Simulation summary

Compound  Symmetry  System  Functional  Result
La2Nb12W3O37  C2/m  wavelength: 633, thickness: 10  PBEsol  ΔR between polarizations at 633 nm 34 points; spectrally averaged (400–700 nm) volume-normalised absorption of a small nanosphere in water 15.6 μm² per μm³; spectrally averaged (700–1350 nm) volume-normalised absorption of a small nanosphere in water 23.6 μm² per μm³; ⟨ε2^inter⟩ (λ = 800–2500 nm) 16.0
Be12SiB6  P3m1  -  r2SCAN  ΔR between polarizations at 633 nm 28 points; redness minus yellowness (a* − b*) 20
TeSe  P4/nmm  wavelength: 633, thickness: 10  r2SCAN  ΔR between polarizations at 633 nm 33 points
KZn2O2  I4/mmm  -  r2SCAN  ΔR between polarizations at 633 nm 5 points; ⟨ε2^inter⟩ (λ = 800–2500 nm) 0.2; spectrally averaged (700–1350 nm) volume-normalised absorption of a small nanosphere in water 35.2 μm² per μm³; spectrally averaged (400–700 nm) volume-normalised absorption of a small nanosphere in water 9.3 μm² per μm³
Sr6Nb7O21  R-3  -  r²SCAN+rVV10  ΔR between polarizations at 633 nm 2 points
Y2HfN3  C2/m  -  r2SCAN  ΔR between polarizations at 633 nm 14 points; ⟨ε2^inter⟩ (λ = 800–2500 nm) 2.5; spectrally averaged (700–1350 nm) volume-normalised absorption of a small nanosphere in water 29.6 μm² per μm³; spectrally averaged (400–700 nm) volume-normalised absorption of a small nanosphere in water 16.2 μm² per μm³